DFT results

## zinc-blende GaAs (F-43m), As on Ga's site next to O on As's site, charge 0, spin 1/2, about C3v symmetry, nucleus: Ga with 4 As at 2.45 to 2.46 Å, 11.96 Å from the atom with the most spin, mean of 3 alike
r2SCAN on HSE06 geometries results
remark: this charge is never the stable one; the cell is far too small for this state
atomic spin population (Voronoi partitioning): 0.006 electrons

## RP-phase Sr₅Ti₄O₁₃ with 1 Zr_Ti per 2 f.u., zero stress, C2, axes of the ideal RP cell with a ≤ b
r2SCAN+rVV10 results
remark: not checked against measurements
a: 3.909 Å
lattice constant b: 3.909 Å
unit-cell edge length c: 36.216 Å
Vf.u.: 276.73 Å³
avg. ∠M–X–M (X = anion linking MX₆ octahedra): 173.9 deg

## wurtzite AlN, pair made of Al-site Hf and the N self-interstitial, charge +1, spin 1/2, about C1 symmetry, nucleus: Al with 4 N at 1.85 to 1.87 Å, 2.75 Å from the atom with the most spin
r2SCAN on HSE06 geometries results
remark: the isotropic part lacks core polarization
²⁷Al isotropic hyperfine coupling constant: 58.7 MHz
²⁷Al dipolar hyperfine coupling b (A∥ = a_iso + 2b): 7.15 MHz

## monoclinic HfO2(010) between TiN(001) electrodes with 3.7 more O per nm², N on O's site (2.1 Å into the monoclinic HfO2(010) from the electrode's outer plane; nearest its centre are N at 0.0 Å, Ti at 1.8 Å and Hf at 2.2 Å) in a stack
PBEsol on r2SCAN geometries results
remark: atoms' shifts narrowly missed their lab check; one small model of the interface
initial-state contribution to the defect-induced O 1s binding-energy shift of an atom 2.8 Å from the defect's center: 0.01 eV
defect-induced ΔEB(O 1s) (initial state, one atom 2.9 Å from the defect center, lower of 2 distinct values there): -0.08 eV
initial-state O 1s core-level shift (CLS) in binding energy due to the defect for a single atom at 2.9 Å from its centre (higher in value of 2 inequivalent sites there): 0.03 eV
initial-state contribution to the defect-induced N 1s binding-energy shift of an atom 2.9 Å from the defect's center: -0.04 eV
initial-state contribution to the defect-induced N 1s binding-energy shift of an atom 3.0 Å from the defect's center: -0.03 eV
initial-state contribution to the defect-induced O 1s binding-energy shift of an atom 3.0 Å from the defect's center: -0.04 eV

## the reaction Ru(acac)3* → Ru(CH3C(O)CHC(CH2)O)(acac)2* + H* on Ru(10-15) precovered with 5.9 Si per nm², 1.69 nm² cell, acac: acetylacetonate
optB88-vdW//rev-vdW-DF2 results
remark: the same calculation in rev-vdW-DF2 missed its lab check on clean surfaces' barriers; it binds differently on the clean surface
change in transition-state energy from the clean surface, with both energies relative to the gas: 3.45 eV

## indium zinc oxide (amorphous, 5 In per 1 Zn), In atom (bonded to 5 O; 3.82 Å from the defect) at interstitial H (charge +1; as a hydroxyl; nearest metals In at 2.6 Å, In at 2.7 Å, In at 2.8 Å, In at 2.9 Å and In at 3.1 Å)
HSE06 on r2SCAN geometries results
remark: such values missed their lab check, which had only other elements; a learned potential made the glass
¹¹⁵In quadrupolar coupling constant C_Q: -189 MHz

## amorphous InGaZnO_x (In/Ga/Zn molar ratio 5/1/6), In atom (bonded to 5 O; 3.56 Å from the defect) at an O vacancy with one H 2.0 Å away (charge -1; as H on metal; the missing O was bonded to 1 In, 1 Ga and 1 Zn; the metals nearest to the vacant site are Zn at 1.6 Å, Ga at 1.7 Å, In at 2.3 Å, Zn at 3.4 Å and In at 3.4 Å)
LAK on r2SCAN geometries results
remark: such values missed their lab check, which had only other elements; a learned potential made the glass; it may ionize in a larger cell; metals trap two of the electrons, and in HSE06 such forms are almost never as stable as charge +1
¹¹⁵In quadrupolar coupling constant C_Q: 147 MHz

## bare Ge(100), with buckled dimers (p(2×2)), surface Ge atom (bonded to 2 Ge, and to N of the adsorbate; 0.2 Å above the adsorbate-free surface's top heavy atom) beside reacted NH (inserted into a surface Ge-Ge bond), coverage 0.78 per nm²
PBEsol ΔSCF on r2SCAN+rVV10 geometries results
remark: a 3p hole stands in for the 3d one; other products may be lower
Ge 3d5/2 core-level binding energy (CLBE, from the surface's pre-adsorption vacuum level, aligned to one measured peak): 33.74 eV
Ge 3d5/2 core-level shift with respect to the substrate line: -0.09 eV

## initially bare Al(100), then modified (added F: 0.8 per nm²), recoil ejection of AlF from the surface, kick along the outward normal to the group AlF as a whole with ligands that it shared with its neighbours, which has 8 Al-Al and 1 F-Al bonds to the surface and whose Al lies 1.16 Å below the highest atom, 1.27 nm² cell at 0 K, one trajectory after a recoil of 3.124 eV
r2SCAN molecular dynamics results
max atomic displacement (slab atoms, at the time of AlF escape): 0.21 Å

## amorphous InGaZnO_x (In/Ga/Zn molar ratio 1/4/1), O atom (bonded to 3 Ga at 1.84 to 1.88 Å), no defects, quench #5
r2SCAN with semicore states results
remark: such values missed their lab check; a learned potential made the glass
¹⁷O quadrupolar coupling constant C_Q: 5.43 MHz

## NH₂/NH-terminated a-Si₃N₄ (4.3 NH₂ nm⁻², 4.3 NH nm⁻²), N atom (in a molecule with no bond to the surface; bonded to 2 H and C; accepting an H bond from N, donating 2 H bonds to N) of intact adsorbed aniline, surface coverage 0.86 nm⁻²
PBEsol ΔSCF on r2SCAN+rVV10 geometries results
remark: not checked against measurements; one small patch, and a learned potential made the glass; the surface is metastable, as it has a lower form
N 1s binding energy shift relative to N bonded to 2 H and C in gas-phase aniline: -2.49 eV

## Ge-doped diamond (Fd-3m) with [Ge] = 5.5×10²¹ cm⁻³ (3.12 at.% on C sites), periodically doped with neutral impurities, r2SCAN cell parameters from before doping, excluding SOC
DFT (r2SCAN) results
remark: not checked against measurements
free-carrier-to-dopant ratio n_free/N_dop (carriers in host bands): 0.00

## the transition state of the gas-phase protolysis Hf(N(CH3)2)4 + CH3CH(CH3)OH → Hf(CH3CH(CH3)O)(N(CH3)2)3 + HN(CH3)2, singlet path
ωB97X-D3(BJ) results
unsigned imaginary frequency νi: 342 1/cm
Hirshfeld charge of the first reactant fragment: -0.06 e

## amorphous InGaZnO_x (In/Ga/Zn molar ratio 3/2/1), O atom (bonded to 4 In; 2.39 Å from the defect) at an O vacancy (charge +2; the missing O was bonded to 3 In; nearest metals In at 2.0 Å, In at 2.3 Å, In at 2.4 Å, Ga at 3.1 Å and Ga at 3.4 Å)
LAK on r2SCAN geometries results
remark: such values missed their lab check; a learned potential made the glass
¹⁷O quadrupolar coupling constant C_Q: 3.67 MHz

## the reaction Al(EtCp)Cl* → AlCl* + (EtCp)* on Al-terminated Ni2Al3(10-11)
RPBE//rev-vdW-DF2 results
remark: DFT didn't follow the whole path
barrier height from the adsorbed reactant to the transition state: 0.45 eV

## a-Ta₂O₅ with 4.7 OH/nm², reaction O-H* + O-TaCl4* → (O)2TaCl3* + HCl (later ligand exchange; following O-H* + TaCl5 → O-TaCl4* + HCl; the grafted Ta is bonded to one O of the surface; one surface proton has also moved), 1.27 nm² simulation cell
RPBE//r2SCAN+rVV10 results
remark: r2SCAN+rVV10 missed its lab check on barriers; may be largely strain; one patch of a glass that a learned potential made
Ea: 0.80 eV
ΔE‡_rev (adsorbed products): 0.30 eV